Computed values

a-InGaZnO$_{4}$ (cooling rate 270 K/ps), random O atom, pristine structure by LAK with a full core hole on r2SCAN geometries (remark: such values missed their lab check; a learned potential made the glass) → centroid of the O K-edge absorption (over 528 to 548 eV, with 1 eV broadening, calibrated to ZnO's measured peak, highest of 32 sites) 538.80 eV, scatter (1σ) of the centroid of the O K-edge absorption (over 32 sites) 0.22 eV, centroid of the O K-edge absorption (over 528 to 548 eV, with 1 eV broadening, calibrated to ZnO's measured peak, mean over the 5 sites where it's bonded to 2 In and 1 Ga) 538.34 eV, centroid of the O K-edge absorption (over 528 to 548 eV, with 1 eV broadening, calibrated to ZnO's measured peak, mean over the 3 sites where it's bonded to 1 In and 2 Ga) 538.42 eV, centroid of the O K-edge absorption (over 528 to 548 eV, with 1 eV broadening, calibrated to ZnO's measured peak, mean over the 5 sites where it's bonded to 1 In, 1 Ga and 1 Zn) 538.48 eV, centroid of the O K-edge absorption (over 528 to 548 eV, with 1 eV broadening, calibrated to ZnO's measured peak, mean over the 3 sites where it's bonded to 1 In, 1 Ga and 2 Zn) 538.61 eV